DFT results

Al2 In1 N3 [Cmc21] by r²SCANh -> V/N 11.8 Å^3/atom
ilmenite-type magnesium metastannate [R-3] by DFT (r2SCAN) -> V/N 11.3 Å^3/atom
Ti2Ni-type Mg2Pd by revTPSS -> V/N 18.0 Å^3/atom
Ca1 Pt5 [P6/mmm] by DFT (r2SCAN) -> V/N 18.1 Å^3/atom